Calculated properties

Formula & Space group & System & Method & Remark & m$_{h}$* (harmonic average over directions) [mₑ] \\
\hline
strontium platinum oxide (Sr$_{4}$PtO$_{6}$) & R$\bar{3}$c, rhombohedral & uniaxial strain ∥ [1$\bar{1}$00]: -1% & PBEsol & doubtful & 1.453 \\
vacancy-ordered double perovskite rubidium hexachlorostannate(IV) & - & - & PBE+D3(BJ) & doubtful & 1.498 \\
PbGeO2 & Pnma & on the lattice of CdGeO2 & rev-vdW-DF2 & - & 0.585 \\
monoclinic HfO2 & P21/c & - & GLLB-SC & doubtful & 3.732 \\